DFT results

Task: estimate the HSE06 result for monoclinic Cd3Hg2ZnTe6 in Cm ((001) in-plane biaxial strain of +3%, no out-of-plane cell relaxation).
Answer: calculated band gap 0.72 eV

Task: estimate the rMS-RPBEl result for cubic Ca2HfFeO6 in Fm-3m.
Answer: DOS within ~0.2 eV of EF 0.373 states/eV per atom, spin polarisation in the vicinity of the Fermi level -100 % and largest atomic spin magnetic moment 1.654 μ_B

Q: What does PET-OMAD-S+D3(BJ) (machine-learned potential) give for orthorhombic Li2MgI4 in Cmmm?
A: The bulk elastic modulus is 23 GPa.

Q: What does r²SCAN give for tetragonal Mg2SnSiAs4 in I-4 (ε_biax = -2% in the (100) plane)?
A: The photon energy at which the absorption coefficient reaches 10 μm⁻¹ is 2.230 eV, the R at 589 nm is 35.16 %, the refractive index n (λ = 589 nm) is 3.895, the k (589 nm) is 0.260, the refractive index n (λ = 193 nm) is 1.535 and the k (193 nm) is 2.356.

Task: estimate the r2SCAN+SOC result for cubic PdAgZnIn in F-43m.
Answer: atomic volume 16.6 Å3/atom

Q: What does HSE06 give for Na2SiN2 in C2/m (remark: doubtful)?
A: The atomic volume is 15.7 Å3/atom.

Task: estimate the PBEsol+DMFT result for orthorhombic TiSnTe4 in Cmc2_1 (lattice fixed to that of HfSnTe4).
Answer: maximum dynamically screened moment of a d shell in the paramagnetic state 0.114 μ_B and largest equal-time local magnetic moment of any d shell 1.586 μ_B

Task: estimate the revTPSS result for orthorhombic V3WCN2 in Imm2 (lattice fixed to that of Nb3WCN2).
Answer: DOS within ~0.2 eV of EF 0.753 states/eV per atom

Task: estimate the MACE-MPA-0 (machine-learned potential) result for rhombohedral LaTlTe2 in R-3m.
Answer: lowest q = 0 optical phonon frequency ν_opt (minus sign if imaginary) 33.80 cm⁻¹

Task: estimate the EV93 result for Ta2HfS2Se4 in P3m1 (at 4 GPa).
Answer: DOS within ~0.2 eV of EF 0.550 states/eV per atom

Task: estimate the MS-PBEl result for triclinic NaAgI6 in P-1.
Answer: calculated smallest direct gap 0.647 eV

Task: estimate the LDA result for trigonal HfNbS4 in P-3m1 (remark: doubtful: it includes the strain energy of another functional's geometry).
Answer: formation energy from the elements -1.41 eV atom⁻¹

Task: estimate the GGA-PBEsol result for hexagonal CeNiCd in P-62m.
Answer: atomic volume 19.7 Å3/atom

Task: estimate the r²SCAN result for tetragonal Mg2GeO4 (magnesium orthogermanate) in I-42d (lattice fixed to that of Mg2SiO4) (remark: doubtful).
Answer: reciprocal of the direction-averaged inverse hole effective mass 4.314 m_e

Q: What does HSE06 give for RhRu7 in Fm-3m (remark: doubtful: it includes the strain energy of another functional's geometry)?
A: The formation energy from the elements is 0.11 eV atom⁻¹.

Q: What does PET-MAD-S 1.6 (machine-learned potential) give for BaCaMg4P4 in Cmme?
A: The formation energy from the elements is -1.00 eV atom⁻¹.

Q: What does MACE-MPA-0 (machine-learned potential) give for monoclinic HgZn4SeTe4 in Cm?
A: The bulk elastic modulus is 44 GPa.

Q: What does optB86b-vdW give for rhombohedral Mg4Pd3Cd in R-3m (remark: doubtful: it includes the strain energy of another functional's geometry)?
A: The formation energy from the elements is -0.56 eV atom⁻¹.

Task: estimate the GGA-PBEsol result for orthorhombic Cd3Pb2Se5 in Imm2.
Answer: formation energy from the elements -0.42 eV atom⁻¹

Task: estimate the r²SCAN result for trigonal ZrHfSnS6 in P3m1 (remark: doubtful: it includes the strain energy of another functional's geometry).
Answer: formation energy from the elements -1.40 eV atom⁻¹

Task: estimate the r²SCAN result for orthorhombic Pb2MgSbBi in Cmc2_1.
Answer: Debye temperature ΘD from the average sound velocity 144.3 K

Task: estimate the GGA-PBEsol result for cubic Cs2TlAlCl6 in Fm-3m (lattice fixed to that of Cs2TlRhCl6).
Answer: Poisson's ratio (Voigt–Reuss–Hill average) 0.345, isotropic aggregate VP 3.217 km/s, vt (polycrystal) 1.564 km/s and Debye temperature ΘD from the average sound velocity 170.2 K

Q: What does r²SCAN give for trigonal PbCd2SeTe2 in P3m1?
A: The formation energy from the elements is -0.52 eV atom⁻¹.

Task: estimate the B1WC result for Mg2Cd2SSe2Te in Amm2.
Answer: calculated band gap 1.92 eV